Computed values

Compound	Space group	Case	Method	Remark	Result
gas-phase reaction SnH2(PMe3) → SnH2 + PMe3	-	-	a collision-limit estimate on CCSD(T)//PBE0-D3(BJ)	not checked against measurements	upper-limit estimate of log10(k∞ / s⁻¹) at T = 200 °C 4.7; upper-limit estimate of log10(k∞ / s⁻¹) at T = 300 °C 6.8; upper-limit estimate of log10(k∞ / s⁻¹) at T = 400 °C 8.3
BH2Cl(ads) → BH2(ads) + Cl(ads) on the Rh(211) surface	-	-	rev-vdW-DF2	this method missed its lab check	transition-state energy relative to the adsorbed reactant 0.24 eV; apparent activation energy relative to the gas-phase reactant -2.28 eV
Magnéli phase Ti5O9	-	-	optB88-vdW//rev-vdW-DF2	open d shells are described poorly without a U; a lower electronic state may exist; only collinear orders in a small cell were searched	M_tot per f.u. 0.90 μ_B; maximum local moment m_max 0.29 μ_B
the reaction CCCCC* → CCCC* + C* on Ru/Si-terminated CsCl-type RuSi(110)	-	-	harmonic transition-state theory on optB88-vdW//rev-vdW-DF2	the same calculation in rev-vdW-DF2 missed its lab check on barriers	decadic logarithm of the forward rate coefficient in s⁻¹ at 200 °C -6.3; decadic logarithm of the forward rate coefficient in s⁻¹ at 300 °C -3.1; decadic logarithm of the forward rate coefficient in s⁻¹ at 400 °C -0.8
amorphous mixed oxide of indium, gallium and zinc in the atomic proportions 2:1:1	-	Zn atom (neighbours O at 1.89, 1.90 and 1.97 Å; nearest metal In at 2.97 Å; 1.92 Å from the defect) at an O vacancy (charge +1; the missing O was bonded to 3 In and 1 Zn; nearest metals Zn at 1.9 Å, In at 2.0 Å, In at 2.4 Å, In at 2.7 Å and Zn at 3.5 Å)	HSE06 on r2SCAN geometries	not checked against measurements; a learned potential made the glass; the isotropic part lacks core polarization; this form is never the stable one in HSE06	isotropic ⁶⁷Zn hyperfine coupling constant 48.9 MHz; principal value of A(⁶⁷Zn) with the smallest magnitude 41.4 MHz; ⁶⁷Zn hyperfine principal value (intermediate in magnitude) 43.0 MHz; principal value of A(⁶⁷Zn) with the largest magnitude 62.2 MHz
Si(100)-(2×1) with every dimer capped by one OH and one H, the OH groups aligned on one side of the row	-	surface Si atom (bonded to H and 2 Si, and to Mo of the adsorbate; 1.5 Å below the adsorbate-free surface's top heavy atom) beside reacted MoO2Cl2 (inserted into a surface Si-Si bond), coverage = 0.85/nm2	r2SCAN on r2SCAN+rVV10 geometries	other products may be lower	Bader charge on Si in the ground state 0.66 e; final-state partial charge on Si from Bader analysis, including the charge of the core hole -0.51 e
near-interface oxygen vacancy in a-SiO2/a-InGaZnO4	-	0.8 Å from interface 1 in a-InGaZnO4, coordinated by 1 Ga, 1 In and 1 Si	r²SCAN	one site in one model; a lower structure may be missing; the same calculation in HSE06 missed its lab check	U_eff (q = +1) -0.92 eV
gas-phase dissociation WO2Me → WO2 + CH3	-	-	PBE0-D3(BJ)//ωB97X-D3(BJ)	not checked against measurements	D_0 3.44 eV
pristine Mo(110)	-	tricarbonyl(cycloheptatriene)molybdenum adsorbed on a full inhibitor layer of ethanol (bound by EtOH → C2H5O* + ½ H2; 5.9 per nm²), less one molecule per cell,, A = 1.54 nm² per cell	optB88-vdW//r2SCAN+rVV10	not checked against measurements; it binds more strongly between the inhibitors; the reference layer relaxed to a lower form	adsorption energy for molecular (undissociated) adsorption, negative if favorable -0.71 eV
NH2/NH-terminated amorphous Si3N4 (4.3 NH2/nm², 4.3 NH/nm²)	-	reaction [C4H8O]* + Ru(PhEt)(Et-chd) → [C4H8O]Ru(PhEt)* + Et-chd (Ru(PhEt)(Et-chd) = (1-ethyl-1,4-cyclohexadiene)(ethylbenzene)ruthenium) at a full inhibitor layer of butanal (bound by butanal → C4H8O*; 0.9 per nm²), 1.16 nm² slab cell, gas phase at 10 Pa	transition-state theory on r2SCAN+rVV10	not checked against measurements; a spectator ligand has slipped on or left its metal; from a constrained structure, not a true saddle; its edge-sharing tetrahedra may be unusually reactive; one patch of a glass that a learned potential made; the constraint may raise the top; the slab has a lower form; with estimated vibrations	log10 of the first-order pre-exponential factor for reaction of the adsorbed species in s⁻¹ at 250 °C 15.5; log10 k_fwd (k_fwd in s⁻¹, adsorbed reactant) at 250 °C -20.5
HZO	Pc	complex formed by an O interstitial and an O interstitial, polar orthorhombic phase, Hf and Zr in alternate (001) planes, charge -1, spin 1/2, about C1 symmetry, nucleus: Zr with 9 O at 2.04 to 2.82 Å, 2.1 Å from the atom with the most spin	r2SCAN on HSE06 geometries	this charge is never the stable one; the isotropic part lacks core polarization; in a test radical the isotropic part was over 25% off the all-electron value	⁹¹Zr anisotropic hyperfine coupling constant b (A∥ = a + 2b) -0.88 MHz
substitutional fluorine impurity (F_O) in low-density (4.75 g cm⁻³) amorphous InGaZnO4	-	O site, original bond lengths 1.82 Å (Ga), 2.06 Å (In), 2.11 Å (In)	r²SCAN	a learned potential made the glass; not checked against measurements; one site in one model	energy of reaction of ½F2 with the oxygen vacancy of charge 0 to give a filled site of charge +1 (Fermi level at the bottom of the conduction band, negative if energetically favourable) -4.26 eV; energy of reaction of ½F2 with the oxygen vacancy of charge +2 to give a filled site of charge +1 (Fermi level at the bottom of the conduction band, negative if energetically favourable) -4.46 eV
clean Si(001)-(2×1) with a top layer of Ge	-	reaction Al (second layer) + Ge (top layer) → Al (top layer) + Ge (second layer) (direct exchange between the top two layers; the two bonded atoms swap places directly, with no adatom or vacancy to help), A = 2.36 nm² per surface cell	transition-state theory on HSE06-D3(BJ)//r2SCAN+rVV10	not checked against measurements; its electronic state is in doubt	log10 of the rate coefficient in s⁻¹ for the barrier crossing out of an intermediate at 400 °C 4.3; log10 of the rate coefficient in s⁻¹ for the barrier crossing out of an intermediate at 600 °C 6.5; log10 of the rate coefficient in s⁻¹ for the barrier crossing out of an intermediate at 800 °C 7.8; log10 of the rate coefficient in s⁻¹ for the barrier crossing out of an intermediate at 1000 °C 8.8
gas-phase dissociative electron attachment e⁻ + GeMeCl2 → GeCl2⁻ + CH3	-	-	PBE0-D3(BJ)//ωB97X-D3(BJ)	not checked against measurements	thermochemical reaction threshold ΔE(0 K) -0.17 eV
HF + SiH3(OH) reaction yielding SiH3F + H2O in water	-	in pure water, 1 M undissociated molecules, continuum solvation only	ωB97M-V/SMD//B3LYP-D4	checked against only a few measurements; the continuum hydrates HF too weakly	change in Gibbs energy on reaction at 25 °C -32.3 kJ/mol; ΔrE (electronic) -41.3 kJ/mol
aqueous cleavage of the Si-F bond of SiF3-F by HO2⁻ (keeping its O-O bond)	-	explicit solvation by 3 further H2O, 1 mol dm⁻³ etchant, by an associative mechanism	r2SCAN-D4/SMD//B3LYP-D4	this method missed its lab check	largest free energy barrier at 25 °C measured from the reactants or any preceding on- or off-pathway minimum 58.2 kJ/mol; log10 of the per-bond transition state theory rate in s⁻¹ at 25 °C in 1 M etchant 2.6
polar Pca2₁ HfO2 with cation-site fractions of 3.12% Al and 3.12% Ta	-	no applied stress, one SQS realization with cell contents Hf30AlTaO64	LDA	not checked against measurements	average ion-clamped dielectric constant ε∞ 5.16
gas-phase reaction Si(NMe2)2(OiPr)2 → Si(NMe2)2(OiPr) + OiPr	-	-	a collision-limit estimate on ωB97M-V//PBE0-D3(BJ)	not checked against measurements	upper-limit estimate of log10(k∞ / s⁻¹) at T = 200 °C -37.3; upper-limit estimate of log10(k∞ / s⁻¹) at T = 300 °C -27.1; upper-limit estimate of log10(k∞ / s⁻¹) at T = 400 °C -19.9
additional N atom in a-TiSi	-	no ZPVE, mean of per-cell values	r²SCAN	not checked against measurements; a site's energy may be too low, if the glass itself settled; for H in metallic glasses such barriers are mostly above the measured ones; a learned potential made the glass	energy barrier to diffusion E_diff 2.36 eV
bare C54-phase TiSi2(001)	-	dichlorobis(cyclopentadienyl)hafnium adsorbed, A = 1.57 nm² per cell	r2SCAN+rVV10	not checked against measurements; the adsorbed molecule has a nearly broken bond; the slab has a lower form	adsorption energy for molecular (undissociated) adsorption, negative if favorable -2.38 eV
Mo atom occupying an Ru site in amorphous Ru50Zr50	-	average over sites	RPBE on r2SCAN geometries	the same calculation in r2SCAN missed its lab check; a learned potential made the glass; some hops differ from the host atom's; sites were chosen for an easy hop of the host's atom	activation energy of the vacancy hop relative to that of Ru itself (difference in barriers minus vacancy binding) 0.25 eV
first intermediate in the aqueous cleavage of the In-O bond of [In(OH)3-OSi(OH)3]⁻ (a cluster model of a silicate of In) by H2O2 (keeping its O-O bond)	-	3 further explicit waters, etchant at 1 mol/L, a path on which the metal first binds the new group; at this point: with the bond whole and a new group other than water on the metal	ωB97M-V/SMD//B3LYP-D4	-	In-O WBO (bond to leaving group) 0.44; partial charge on the central In from IAO population analysis 1.57 e; IAO partial charge of the leaving oxygen atom -1.05 e
amorphous In-Zn mixed oxide with a molar In-to-Zn ratio of 2:1	-	O atom (bonded to 4 In; 3.76 Å from the defect) at interstitial H (charge -1; as H on metal; nearest metals Zn at 1.6 Å, Zn at 1.7 Å, In at 3.0 Å, Zn at 3.3 Å and In at 3.4 Å)	r²SCAN	not checked against measurements; a learned potential made the glass; usually not the lowest form at this charge; without the cell's charged background, about 0.2 eV higher per unit of positive charge; with the core hole its sign may differ	initial-state O 1s core-level binding energy shift relative to the O average in the defect-free film 0.15 eV; initial-state O 1s core-level shift (CLS) from the same atom's binding energy in the pristine structure 0.10 eV
TiO2:Ge (α-PbO2 structure, 1 Ge_Ti in the 16-f.u. cell)	-	fully optimized at 0 GPa	GGA-PBEsol	the same calculation in r2SCAN+rVV10 missed its lab check; these methods wrongly put other TiO2 phases below rutile; the α-PbO2-type cell's phonons weren't tested	E_rel (rutile reference) -18.5 meV per formula unit